Simulation summary

Compound; Functional; Zn height above the topmost atoms of the clean surface [Å]; Shift of Zn from its lattice site [Å]; Shortest Zn–Mo distance [Å]; AIM atomic charge q_Zn [e]; Maximal displacement magnitude among host atoms [Å]
Zn in place of one Si atom 3.2 Å below the Si-terminated Mo3Si(110) surface; rev-vdW-DF2; -3.23; 0.01; 2.66; -0.22; 0.03